Calculated properties

Compound  Space group  Case  Functional  Remark  Result
W3NbCN3  P-6m2  molybdenum incorporated on the tungsten sublattice, 1 in 9  DFT (r2SCAN)  -  DOS within ~0.4 eV of E_F 0.340 states/eV per atom
(100) InAg3Ba surface  I4mm  10.0 Å film  r2SCAN+SOC  -  workfunction 3.36 eV
ordered Cd0.75Zn0.25S0.25Se0.75  P3m1  bismuth incorporated on the selenium sublattice (site 2 of 3), 1 in 12  DFT (r2SCAN)  doubtful: the moment doesn't fit the electron count, so bands are partly filled on this k-mesh  total magnetization of the cell 0.778 μB; maximum atom-resolved spin moment 0.248 μB
Ra2AsI  R-3m  -  hybrid DFT (HSE06)  doubtful  CBM effective mass 0.19 m_0
ordered AgSn1.5Ge0.5Te3  P-1  neutral oxygen at an interstitial site, 36-atom cell  hybrid DFT (HSE06)  -  DOS within ~0.4 eV of E_F 0.287 states/eV per atom
Ba3As2P  P-62m  -  optB88-vdW  -  calculated largest gap near E_F 0.385 eV; calculated gap between the highest occupied and lowest unoccupied levels 0.385 eV
(110) Al2AsBi surface  I-42d  4.3 Å film  TPSS  -  EA 3.47 eV
Mo2WNbSi8  I4/mmm  -  WC  -  DOS within ~0.4 eV of E_F 0.237 states/eV per atom
In3Pt2La3  P-62m  -  PET-OMat-S (machine-learned potential)  -  bulk elastic modulus 63 GPa
Au2La3As4  -  (010)-oriented slab, about 8 Å thick (on the ordered crystal's own axes), with P for the outermost As  DFT (r2SCAN)  -  DOS within ~0.2 eV of E_F 0.243 states/eV per atom
In3Sc4N7  Immm  neutral vacant scandium site (site 2 of 2), 28-atom cell  DFT (PBEsol)  doubtful: the moment doesn't fit the electron count, so bands are partly filled on this k-mesh  total magnetization of the cell 1.286 μB; maximum atom-resolved spin moment 0.262 μB
Y2OS2  P2_1/c  bromine incorporated on the sulfur sublattice (5-fold site), 1 in 16  DFT (PBEsol)  doubtful: the moment doesn't fit the electron count, so bands are partly filled on this k-mesh  total magnetization of the cell 0.809 μB; maximum atom-resolved spin moment 0.036 μB